otherwise H-covered Si(110), band of the rock of CH3 bonded to Ga (the 2nd highest in wavenumber of 3 such; 2 modes per cell) at the reacting site after the step Ga(CH3)3(g) → Ga(CH3)2* + CH3* (at two bonded surface atoms (bare Si and bare Si)), 1.3 nm² cell | GGA-PBEsol (remark: not checked against measurements; the product may have lower forms) | infrared intensity I_⊥ (per cell, field perpendicular to the surface plane) 2.7 km/mol
a-HfO2/a-SiO2 interface with a nearby oxygen vacancy, within non-crystalline SiO2, 1.5 Å from interface no. 1 | HISS (remark: one site in one model; the same calculation in HSE06 missed its lab check) | E_t − E_v (+2/0), a-HfO2 4.02 eV
AgAlP2Se6 monolayer isostructural with monolayer CuInP2S6, relaxed from a polar starting point, upward polarization | r2SCAN meta-GGA (remark: the same calculation in r2SCAN+rVV10 missed its lab check; it has no polar well) | mobile cation height relative to the layer center, up positive 0.001 angstrom
baddeleyite-type HfO2, carbon-lanthanum pair (C_O–La_Hf), O site, CN = 4 (Hf), d_avg = 2.20 Å, M = 1 μB (q = 0), 0 μB (q = -1) | r2SCAN meta-GGA (remark: such values missed their lab check) | Franck–Condon relaxation energy in charge state 0 after a vertical transition from charge state -1 1.08 eV | S_HR in charge state 0, from the geometry of charge state -1 29 | effective phonon energy at charge 0, 0/-1 configuration coordinate 31 meV | Franck–Condon relaxation energy in charge state -1 after a vertical transition from charge state 0 1.05 eV | S_HR in charge state -1, from the geometry of charge state 0 30 | effective phonon energy at charge -1, 0/-1 configuration coordinate 28 meV
Zn2SnO4 (P4122) with Cl replacing 3.12% of the O atoms, i.e. 1.5×10²¹ Cl atoms per cm³, dopants neutral and periodically repeated, neighbours 3 Zn and 1 Sn, cell held at the undoped r2SCAN lattice, Wyckoff site symmetry 1, SOC off | LAK on r2SCAN geometries (remark: the same calculation in HSE06 missed its lab check) | Fermi level with the valence band maximum set to zero 3.666 eV | optical band gap widening 1.398 eV | electron optical mass 0.474 m₀ | bare plasma energy 2.12 eV
non-crystalline In–Ga–Zn oxide with [In]:[Ga]:[Zn] = 10:1:1, O atom (bonded to 3 In; to 4 In without the defect; 2.64 Å from the defect) at an O vacancy (charge +2; the missing O was bonded to 4 In; nearest metals In at 2.3 Å, In at 2.5 Å, In at 2.5 Å, In at 3.1 Å and In at 3.6 Å) | r2SCAN meta-GGA (remark: such values missed their lab check; a learned potential made the glass; the sign means little, as η is near 1) | C_Q(¹⁷O) -3.84 MHz | quadrupolar asymmetry 0.93
Ru at the coincidence interface of Mo(110) with Ru(0001), one solute atom per 1.05 nm², matched at 15:16 surface cells, rotated by 24.7°, Ru strained by 3% and 0.9% | GGA-PBEsol (remark: the same calculation in r2SCAN missed its lab check; an idealized interface, with no sites tried inside the Ru) | change in ideal work of separation per segregant atom, Rice-Wang thermodynamic model, segregant on the Mo fracture surface (negative if embrittling) -0.14 eV
clean (0001) surface of β-Si3N4, surface N atom (bonded to 2 Si, and to Si of the adsorbate; 0.2 Å below the adsorbate-free surface's top heavy atom; one of 2 alike) beside reacted Si2Cl6 (split into Cl4Si2 (on N and Si) and 2 × Cl (on Si)), adsorption density 0.67 nm⁻² | PBEsol ΔSCF on r2SCAN+rVV10 geometries (remark: its lab check passed, but had no case like this; the surface is metastable, as it has a lower form; other products may be lower) | N 1s binding energy (referenced to the vacuum level of the adsorbate-free surface, calibrated to one measured line) 403.75 eV | N 1s core-level shift with respect to the substrate line 0.94 eV
argutite (GeO2), arsenic substituting for germanium, charge 0, spin 1/2, about D2h symmetry, nucleus: O with 2 Ge at 1.87 Å and 1 As at 1.95 Å, 1.95 Å from the atom with the most spin, mean of 2 alike | HSE06 hybrid DFT (remark: this charge is never the stable one) | ¹⁷O hyperfine coupling (A_xx + A_yy + A_zz)/3 -115 MHz | uniaxial hyperfine constant b of the oxygen-17 nucleus (A∥ = a + 2b) -11.1 MHz | electric quadrupole interaction constant eQV_zz/h of O-17 8.19 MHz | η_EFG 0.17 | spin density integrated over the atom's Voronoi cell 0.072 electrons | N_s↑ − N_s↓ in the atom's PAW sphere 0.013 electrons
sapphire (Al2O3), palladium substituting for aluminum, charge 0, spin 1/2, about C1 symmetry, nucleus: Al with 6 O at 1.85 to 1.98 Å, 2.81 Å from the atom with the most spin | DD-PBE0 on HSE06 geometries | quadrupole coupling constant C_Q(²⁷Al) 1.60 MHz | spin density integrated over the atom's Voronoi cell -0.002 electrons
InAl3P4 (space group P-43m), nickel interstitial defect, ordered phase of the alloy | r2SCAN with HSE06 band edges (remark: a lower state may be missing; such peaks were too low in GaN) | luminescence band maximum for radiative capture of an electron by the defect with charge +1 1.43 eV
amorphous In-Ga-Zn oxide (In:Ga:Zn = 5:1:6), O atom (bonded to 2 In and 2 Zn at 2.02 to 2.23 Å), defect-free, quenched sample 5 | LAK on r2SCAN geometries (remark: such values missed their lab check; a learned potential made the glass) | C_Q(¹⁷O) 2.75 MHz
Ru(CH2CHCH2)2(cod) adsorbed on Ru(0001) precovered with 1.9 CH2CHCH2 per nm², 1.59 nm² cell, cod: 1,5-cyclooctadiene | RPBE//rev-vdW-DF2 (remark: the same calculation in rev-vdW-DF2 missed its lab check on clean surfaces; it may split as it lands) | adsorption energy relative to that on the clean surface (positive = destabilized) 0.24 eV
amorphous InGaZnO4 (cooled at 270 K/ps), O atom (neighbours Zn at 1.96 Å (which has 4 O), In at 2.10 Å (4 O), In at 2.24 Å (6 O), In at 2.37 Å (6 O)), defect-free, quenched sample 6, 1 eV broadening, energy scale calibrated to ZnO's measured peak | r2SCAN with half a core hole (remark: not checked against measurements; a learned potential made the glass) | oxygen K-edge photoabsorption cross section at peak 1 of 2 1.12 Mb | X-ray absorption cross-section σ at the 2nd of 2 O K-edge peaks 0.97 Mb
O diffusion in the Ir bulk | RPBE+D4 (remark: the same calculation in r2SCAN missed its lab check) | E(substitutional O) − E(most stable O state there) 0.00 eV | relative stability of the O interstitial (energy above the lowest-energy O state there) 0.07 eV
monoclinic (P21/c) Hf0.5Zr0.5O2 with Sn on 6.25% of the cation sites, clamped to the polar phase's (111) plane at +2% biaxial strain, in its own lowest orientation, one quasi-random Hf15Zr15Sn2O64 cell | r2SCAN+rVV10 (remark: not checked against measurements) | tr(ε^S)/3 (static, relative) 19.5 | out-of-plane static dielectric constant (constant strain, long axis ~55° and twofold axis ~55° from the film normal, normal inside the obtuse angle) 20.1 | mean electronic dielectric constant 4.86 | lowest principal clamped static permittivity ε^S 16.7 | second-largest principal static permittivity at constant strain 20.3 | highest principal static relative permittivity at constant strain 21.5
ferroelectric LiNbO3 (space group R3c), Ag on Nb's site | HSE06 hybrid DFT | r_min(Ag–O), charge state q = +3 1.94 angstrom | off-centre displacement of the Ag atom at charge +3 0.31 angstrom | r_min(Ag–O), charge state q = 0 1.96 angstrom | off-centre displacement of the Ag atom at charge 0 0.16 angstrom | r_min(Ag–O), charge state q = -1 1.97 angstrom | off-centre displacement of the Ag atom at charge -1 0.13 angstrom
monoclinic Ga2O3, aluminum-zinc pair (Al_Ga–Zn_Ga), charge +1, spin 1, on the Ga site with 4 O at a mean 1.84 Å and the Ga site with 6 O at a mean 2.00 Å, about C1 symmetry, nucleus: O with 3 Ga at 1.87 to 2.03 Å, 3.91 Å from the atom with the most spin | r2SCAN on HSE06 geometries (remark: in a test radical the isotropic part was over 25% off the all-electron value) | ¹⁷O hyperfine coupling (A_xx + A_yy + A_zz)/3 -31.6 MHz | uniaxial hyperfine constant b of the oxygen-17 nucleus (A∥ = a + 2b) -21.9 MHz
Ru(CH3)Cl3* → RuCl3* + CH3* on Al/Ru-terminated RuAl(110) | optB88-vdW//rev-vdW-DF2 (remark: the same calculation in rev-vdW-DF2 missed its lab check) | energy barrier for the surface reaction from the adsorbed initial state 0.70 eV
hexafluorobutadiene adsorbed on bare MgO(100), molecular adsorption, coverage 0.71 nm⁻² | RPBE-D3//r2SCAN+rVV10 (remark: not checked against measurements; at best metastable, as a reacted form is lower in r2SCAN+rVV10) | adsorption energy, defined as E(adsorbate/surface) − E(surface) − E(free adsorbate) -0.53 eV
amorphous In-Ga-Zn oxide (In:Ga:Zn = 2:3:1), In atom (neighbours O at 2.01, 2.05, 2.05 and 2.14 Å; nearest metal Ga at 3.25 Å; 2.36 Å from the defect) at an O vacancy (charge +2; the missing O was bonded to 3 In; nearest metals In at 2.2 Å, In at 2.4 Å, In at 2.7 Å, Ga at 2.8 Å and Zn at 3.3 Å) | LAK on r2SCAN geometries (remark: such values missed their lab check, which had only other elements; a learned potential made the glass) | indium-115 quadrupolar coupling C_Q 294 MHz | quadrupolar asymmetry 0.42
reaction H2O* + I* → HI* + OH* on Ni/Si-terminated NiSi(010) (axes b < a < c) | harmonic transition-state theory on rev-vdW-DF2 (remark: this method missed its lab check on barriers) | log10 of the forward reaction rate per site in s⁻¹ at unit coverages and 200 °C 4.5 | log10 of the forward reaction rate per site in s⁻¹ at unit coverages and 300 °C 6.0 | log10 of the forward reaction rate per site in s⁻¹ at unit coverages and 400 °C 7.0 | log10 of the reverse reaction rate per site in s⁻¹ at unit coverages and 300 °C 9.2
the gas-phase ligand exchange WOCl4 + Ga(CH3)3 → WO(CH3)Cl3 + Ga(CH3)2Cl | ωB97X-D3(BJ) | entropy change of the reaction at 298 K and 1 bar 11.0 J/(mol K) | ΔZPVE from reactants to products 4.1 kJ mol⁻¹
reaction Rh(CH2CHCHCH2)(Cp)* → Rh(Cp)* + CH2CHCHCH2* on Rh(100) | harmonic transition-state theory on optB88-vdW//rev-vdW-DF2 (remark: the same calculation in rev-vdW-DF2 missed its lab check on barriers; an adsorbate's ring lies on the surface, and has nearly left its metal; it probably has a faster way to split) | log10 of the rate constant of the forward reaction in s⁻¹ at 200 °C 6.0 | log10 of the rate constant of the forward reaction in s⁻¹ at 300 °C 7.2 | log10 of the rate constant of the forward reaction in s⁻¹ at 400 °C 8.1